Computed values

crystal; symmetry; system; method; remark; result
OsSi; Pm-3m; free-standing 1.03 nm thick (100) film, 7 atomic layers, both faces Si-terminated; PBEsol on rescaled r²SCAN geometries; functionals differ widely on its moments; electronic density of states at the Fermi energy, N(E_F) 0.699 states/(eV atom)
molybdenum phosphide; P-6m2, hexagonal; self-supporting film (orientation (0001), thickness 3.02 nm), 19 atomic layers thick, Mo-terminated top and bottom, top side covered with 5.5 ordered F adatoms per nm²; RPBE on rescaled r²SCAN geometries; -; DOS at E_F per conductor atom 0.598 states/(eV atom)
aluminum; Fm-3m, cubic; randomly distributed substitutional Ni on Al sites, defect-to-lattice-site ratio 2.9:100; DFT-PBEsol; -; electronic density of states at the Fermi energy, N(E_F) 0.40 states/(eV atom)
molybdenum; Im-3m, cubic; randomly distributed substitutional Re on Mo sites, defect-to-lattice-site ratio 25.0:100; LDA on PBEsol geometries; -; electronic density of states at the Fermi energy, N(E_F) 0.85 states/(eV atom)
rhodium; Fm-3m, cubic; randomly distributed substitutional Ta on Rh sites, defect-to-lattice-site ratio 2.9:100; r²SCAN on PBEsol geometries; -; electronic density of states at the Fermi energy, N(E_F) 1.1 states/(eV atom)